Simulation summary

compound & symmetry & method & result \\
\hline
Ba2Pt6AlSi & R-3m & r²SCAN & 3p-projected electron count per Si site in the occupied bands 3.0; E_F-referenced center of mass of the occupied Si 3p partial DOS -4.25 eV \\
Y4MgGe4 & Pnma & r²SCAN & 4d-projected electron count per Y site in the occupied bands 2.1; E_F-referenced center of mass of the occupied Y 4d partial DOS -2.44 eV; 4s-projected electron count per Ge site in the occupied bands 1.4; E_F-referenced center of mass of the occupied Ge 4s partial DOS -8.81 eV; 4p-projected electron count per Ge site in the occupied bands 3.2; E_F-referenced center of mass of the occupied Ge 4p partial DOS -2.66 eV \\
C7H10N2O2 & P-1 & r2SCAN+rVV10 & 2p-projected electron count per N site in the occupied bands 3.2; occupied N 2p band centre relative to the VBM -3.84 eV \\
Pb3Ho2Sn3S12 & Pmc21 & r²SCAN & 5p-projected electron count per Sn site in the occupied bands 2.0; 3p-projected electron count per S site in the occupied bands 4.7; occupied S 3p band centre relative to the VBM -2.16 eV \\